DFT results

Task: estimate the r2SCAN + Landauer transport result for Co solute at the fcc Ir Σ7 (321)[-111] STGB (dopant on Ir site, 3.62 dopant atoms/nm²) (remark: this method missed its lab check on pure metals' clean boundaries; what a magnetic solute adds depends strongly on the functional; may not be converged).
Answer: specific resistance added to the clean boundary's 0.124 fΩ m², specific resistance 0.879 fΩ m², mean electron reflection probability 63.8 % and Landauer conductance per area 0.7255 ×10¹⁵ S/m²

Q: What does LDA + Landauer transport give for the Ti-decorated Σ5(001) twist GB in fcc-Cu (dopant on Cu site, 3.13 dopant atoms/nm²) (remark: the same calculation in r2SCAN missed its lab check on pure metals' clean boundaries; what a magnetic solute adds depends strongly on the functional; the functionals differ on the solute's moment; may not be converged; its magnetic state is unsure)?
A: The specific resistance added to the clean boundary's is 0.558 fΩ m², the specific resistance is 0.718 fΩ m², the mean electron reflection probability is 44.3 % and the Landauer conductance per area is 0.6177 ×10¹⁵ S/m².

Q: What does r2SCAN + Landauer transport give for Co at the Σ3 (112)[1-10] symmetric tilt grain boundary in fcc Rh (substituting for Rh, 1.41 solute atoms per nm²) (remark: this method missed its lab check on pure metals' clean boundaries; what a magnetic solute adds depends strongly on the functional; may not be converged)?
A: The specific resistance added to the clean boundary's is 0.030 fΩ m², the specific resistance is 0.398 fΩ m², the mean electron reflection probability is 47.9 % and the Landauer conductance per area is 1.205 ×10¹⁵ S/m².

Q: What does LAK + Landauer transport give for B at the Σ11 (113)[1-10] symmetric tilt grain boundary in bcc W (interstitial, 3.0 solute atoms per nm²) (remark: the same calculation in r2SCAN missed its lab check on pure metals' clean boundaries; the functionals differ widely on the added resistance; may not be converged)?
A: The specific resistance added to the clean boundary's is 0.2 fΩ m², the specific resistance is 1.67 fΩ m², the mean electron reflection probability is 55.8 % and the Landauer conductance per area is 0.3331 ×10¹⁵ S/m².

Q: What does LAK + Landauer transport give for the [1-10]-axis Σ11 (332) symmetric tilt CSL boundary with scandium solute atoms in body-centred cubic molybdenum (dopant on Mo site, 1.07 dopant atoms/nm²) (remark: the same calculation in r2SCAN missed its lab check on pure metals' clean boundaries; may not be converged)?
A: The specific resistance added to the clean boundary's is -0.006 fΩ m², the specific resistance is 0.951 fΩ m², the mean electron reflection probability is 52.4 % and the Landauer conductance per area is 0.5509 ×10¹⁵ S/m².

Q: What does PBEsol + Landauer transport give for Cu substituting for Al at the Σ11 (113)[1-10] symmetric tilt grain boundary in L12 Al3Sc (1.81 solute atoms per nm²) (remark: the same calculation in r2SCAN missed its lab check on pure metals' clean boundaries; the solute hardly binds there; the solute's site lies off the boundary plane; may not be converged)?
A: The specific resistance added to the clean boundary's is 0.14 fΩ m², the specific resistance is 1.85 fΩ m², the mean electron reflection probability is 51.6 % and the Landauer conductance per area is 0.2783 ×10¹⁵ S/m².

Task: estimate the r2SCAN + Landauer transport result for the Ti_Al defect at the Σ9 (221)[1-10] symmetric tilt GB in CsCl-type NiAl (areal solute density 4.06 atoms/nm²) (remark: this method missed its lab check on pure metals' clean boundaries; a lower structure may exist; may not be converged).
Answer: specific resistance added to the clean boundary's 0.25 fΩ m², specific resistance 1.36 fΩ m², mean electron reflection probability 59.1 % and Landauer conductance per area 0.4332 ×10¹⁵ S/m²

Q: What does LAK + Landauer transport give for interstitial F at the Σ5 (310)[001] symmetric tilt grain boundary in θ-CuAl2 (areal solute density 2.2 atoms/nm²) (remark: the same calculation in r2SCAN missed its lab check on pure metals' clean boundaries; may include another fault beside the boundary; may not be converged)?
A: The specific resistance added to the clean boundary's is 0.241 fΩ m², the specific resistance is 0.765 fΩ m², the mean electron reflection probability is 41.0 % and the Landauer conductance per area is 0.5359 ×10¹⁵ S/m².